{"formula": "CaHg3F8", "sg": "Pm-3m", "xc": "r2SCAN", "highest zone-center phonon frequency of the computed cell [cm-1]": 380.9, "energy relative to the composition-weighted average of CaF2 and HgF2 in their Fm-3m forms [meV atom⁻¹]": 0.287}
{"formula": "MnHfBr6", "sg": "R-3", "case": "with the lattice vectors of MnPtBr6", "xc": "PBEsol", "highest zone-center phonon frequency of the computed cell [cm-1]": 231.5, "maximum local spin moment [μB]": 4.331}
{"formula": "Li2ThGeSeS3", "sg": "Pm", "xc": "HSE06", "highest zone-center phonon frequency of the computed cell [cm-1]": 324.0}
{"formula": "K2BaMnBr6", "sg": "P-3m1", "xc": "r2SCAN", "highest zone-center phonon frequency of the computed cell [cm-1]": 187.0, "maximum local spin moment [μB]": 4.612}
{"formula": "Cu2CoCrO4", "sg": "C2/m", "case": "under biaxial strain of +2.4% in the (001) plane, other dimensions fixed", "xc": "PBEsol", "highest zone-center phonon frequency of the computed cell [cm-1]": 683.2, "maximum local spin moment [μB]": 2.425, "mean biaxial stress (tension positive) [GPa]": 7.331}
{"formula": "In2GaAlP4", "sg": "Cm", "xc": "GFN1-xTB (tight binding)", "highest zone-center phonon frequency of the computed cell [cm-1]": 401.0}
{"formula": "Ti3Mn3Ir2RhSn3", "sg": "Imm2", "xc": "PET-OMat-S (machine-learned potential)", "highest zone-center phonon frequency of the computed cell [cm-1]": 274.1, "energy relative to the composition-weighted average of TiMnRhSn and TiMnIrSn in their F-43m forms [meV atom⁻¹]": -0.476}
{"formula": "Ti6Nb2Pd3Pt", "sg": "I4mm", "xc": "PET-OMAD-S (machine-learned potential)", "highest zone-center phonon frequency of the computed cell [cm-1]": 273.5}
{"formula": "Ti2S4Br3Cl", "sg": "P1", "xc": "SevenNet-l3i5+D3(BJ) (machine-learned potential)", "highest zone-center phonon frequency of the computed cell [cm-1]": 572.8}
{"formula": "Ra2Mg4Se3S3", "sg": "C2", "xc": "HSE06", "highest zone-center phonon frequency of the computed cell [cm-1]": 313.8, "energy relative to the composition-weighted average of RaMg2S3 and RaMg2Se3 in their Immm forms [meV atom⁻¹]": -0.008}
{"formula": "Pb2Sn2S3Te", "sg": "Pmmm", "xc": "r2SCAN", "highest zone-center phonon frequency of the computed cell [cm-1]": 224.5}
{"formula": "In2S2Se", "sg": "I41md", "xc": "r2SCAN", "highest zone-center phonon frequency of the computed cell [cm-1]": 347.9}
{"formula": "CoMn", "sg": "Pm-3m", "xc": "HSE06", "remark": "doubtful", "highest zone-center phonon frequency of the computed cell [cm-1]": 249.6}
{"formula": "K2CaSnGeS4", "sg": "Cm", "xc": "SevenNet-0+D3(BJ) (machine-learned potential)", "highest zone-center phonon frequency of the computed cell [cm-1]": 292.3}
{"formula": "CdTi2O5", "sg": "Cmcm", "xc": "PBEsol", "highest zone-center phonon frequency of the computed cell [cm-1]": 960.2}
{"formula": "La6SnSiC2", "sg": "Fm-3m", "xc": "PBEsol", "highest zone-center phonon frequency of the computed cell [cm-1]": 400.0, "ν_VRH": 0.242, "longitudinal wave velocity of the polycrystalline aggregate [km/s]": 4.403, "transverse acoustic velocity vT in polycrystalline form [km/s]": 2.570, "Debye temperature (elastic) [K]": 284.2}
{"formula": "Cu4SeO", "sg": "P-43m", "xc": "MACE-MPA-0+D3(BJ) (machine-learned potential)", "highest zone-center phonon frequency of the computed cell [cm-1]": 547.8}
{"formula": "Al4CoNi", "sg": "P2/m", "xc": "EAM (force field)", "highest zone-center phonon frequency of the computed cell [cm-1]": 301.9}
{"formula": "In2Al2P3As", "sg": "Cmm2", "xc": "LDA", "highest zone-center phonon frequency of the computed cell [cm-1]": 413.6}
{"formula": "In6AlAsSb6", "sg": "Imm2", "xc": "r2SCAN", "highest zone-center phonon frequency of the computed cell [cm-1]": 302.6}
{"formula": "K2OsO2Br3Cl", "sg": "Fmm2", "xc": "LDA", "highest zone-center phonon frequency of the computed cell [cm-1]": 941.9}
{"formula": "BaAl2SnO6", "sg": "R-3", "xc": "vdW-DF2", "highest zone-center phonon frequency of the computed cell [cm-1]": 592.4}
{"formula": "Si2GeC", "sg": "Cm", "xc": "HSE06", "highest zone-center phonon frequency of the computed cell [cm-1]": 790.2, "energy relative to the composition-weighted average of SiC and SiGe in their P63mc forms [meV atom⁻¹]": 279.2}
{"formula": "ZnGa2SiAs2P2", "sg": "Fmm2", "xc": "HISS", "highest zone-center phonon frequency of the computed cell [cm-1]": 479.8, "energy relative to the composition-weighted average of ZnGa2SiAs4 and ZnGa2SiP4 in their I-42m forms [meV atom⁻¹]": 8.712}